r2SCAN+rVV10 run on I41/amd TiO2(101) on Fd-3m La2Hf2O7(110) finished: W_sep = 1.15 J/m^2, closest atomic contact across the interface = 1.86 Å, interface dipole = 1.66 eV
r2SCAN run on PdGa on diamond(001) finished: interfacial energy σ = 4.16 J/m^2